| crystal | space group | system | theory | remark | DOS near E_F (about ±0.2 eV) [states/eV per atom] | degree of spin polarisation around E_F [%] |
|---|---|---|---|---|---|---|
| Mn3ReO6 | P2_1/c, monoclinic | (010) face, slab thickness = 7.8 Å | PBEsol | not the ground state; doubtful | 0.377 | -31.49 |